At the PBEsol on r2SCAN geometries level, a recoil event initiated on the gallium sublattice of cubic GaP (F-43m, no. 216) (bonded to 4 P, 144-atom cell at 0 K, kicked along [-1 1 0.2], 43° from pointing at a bonded neighbour, on a line that passes 0.5 Å from the Ga atom 3.8 Å ahead, one trajectory after a recoil of 13.1 eV) (remark: not checked against measurements) shows a stored defect energy after relaxation of 5.56 eV.
According to HSE06 on r2SCAN geometries, a recoil event initiated on the silicon sublattice of Si2N2O (sinoite structure, axes c < b < a, bonded to 3 N and 1 O, 200-atom cell at 0 K, kicked along [0.15 0.22 -1], 48° from pointing at a bonded neighbour, on a line that passes 0.8 Å from the N atom 3.1 Å ahead, one trajectory after a recoil of 61.6 eV) (remark: not checked against measurements) has a stored defect energy after relaxation of 6.54 eV.
According to PBEsol on r2SCAN geometries, a recoil event initiated on the boron sublattice of cubic BN (F-43m, no. 216) (bonded to 4 N, 184-atom cell at 0 K, kicked about 3° off [110], 38° from pointing at a bonded neighbour, on a line that passes 0.1 Å from the B atom 2.5 Å ahead, one trajectory after a recoil of 27.1 eV) (remark: not checked against measurements) has a stored defect energy after relaxation of 14.05 eV.
At the r2SCAN meta-GGA level, a recoil event initiated on the nitrogen sublattice of hexagonal GaN (P6_3mc, no. 186) (wurtzite structure, bonded to 4 Ga, 192-atom cell at 0 K, kicked along [0.19 0.81 -1 0.17], 14° from pointing at a bonded neighbour, on a line that passes 0.5 Å from the Ga atom 1.9 Å ahead, one trajectory after a recoil of 20.6 eV) (remark: not checked against measurements) shows a stored defect energy after relaxation of 6.48 eV.
At the r2SCAN molecular dynamics level, a recoiling Mg atom in MgO (Fm-3m) (bonded to 6 O, 184-atom cell at 0 K, kicked along [-1 -0.88 -0.23], 42° from pointing at a bonded neighbour, on a line that passes 0.6 Å from the Mg atom 2.9 Å ahead) (remark: not checked against measurements; may depend on the cell's size, as an interstitial ended nearer an image of its vacancy) shows a stored energy of the relaxed damage for a recoil energy of 74 eV of 10.02 eV.
At the r2SCAN molecular dynamics level, a recoil event initiated on the gallium sublattice of cubic GaSb (F-43m, no. 216) (bonded to 4 Sb, 144-atom cell at 0 K, kicked about 3° off [-1-1-1], 68° from pointing at a bonded neighbour, on a line that passes 2.3 Å from the Sb atom 4.5 Å ahead) (remark: not checked against measurements) shows a stored energy of the relaxed damage for a recoil energy of 6.31 eV of 4.08 eV and a stored energy of the relaxed damage for a recoil energy of 6.91 eV of 4.07 eV.
According to HSE06 on r2SCAN geometries, a recoil event initiated on the oxygen sublattice of InGaZnO4 (layered, Ga/Zn-ordered structure, axes b < a < c, bonded to 1 Ga and 3 In, 182-atom cell at 0 K, kicked along [1 -0.25 -0.31], 65° from pointing at a bonded neighbour, on a line that passes 0.7 Å from the O atom 4.5 Å ahead, one trajectory after a recoil of 13.1 eV) (remark: not checked against measurements; may depend on the k-points and the cell's size) has a stored defect energy after relaxation of 6.45 eV.